Calculated properties

Formula	Symmetry	System	Theory	Result
Ag2AuF	R3m	-	r2SCAN	K$_0$ 112 GPa
Sr3Pt4Cd7	C2/m	-	r2SCAN	rigidity modulus 23 GPa; E-modulus 61 GPa
orthorhombic bismuth manganese indium oxide BiMnInO$_5$	Pbam	temperature: 300, mass of: In, mass: 27.0	Boltzmann equation in r²SCAN+U, with In's mass set to 27	average phonon linewidth-to-frequency ratio at room temperature from the r2SCAN+U Boltzmann transport equation with the mass of one element modified 2.17 %; κ$_C$/(κ$_P$ + κ$_C$) at room temperature (phonon BTE, r2SCAN+U, mass substitution on one element) 13.62 %; proportion of heat-carrying phonon scattering caused by 4-phonon interactions at room temperature (Peierls-Boltzmann equation, r2SCAN with a Hubbard U correction, one element assigned a different mass) 7.6 %; phonon mean free path at 50% cumulative lattice thermal conductivity at room temperature (BTE, r2SCAN+U, one element's mass changed) 38.0 nm
monoclinic Sb$_4$O$_5$Br$_2$	P2$_1$/c	-	r²SCAN+rVV10	magnetization M 0.00 μ_B/atom